{"formula": "ordered Mg0.5Cd0.5Se", "sg": "#186", "xc": "GGA-PBE", "remark": "doubtful", "calculated energy gap [eV]": 1.29}